Calculations on LiCuIn2Te3Se (space group Cm) with HSE06 yield an average distance from Te to its 4 nearest neighbors of 2.739 angstrom and an average distance from Se to its 4 nearest neighbors of 2.567 angstrom.

Calculations on NbS (space group P-6m2) (-2% biaxial strain in the (10-10) plane) with PBEsol yield a lowest optical phonon frequency at Γ (imaginary shown as negative) of 386.9 1/cm.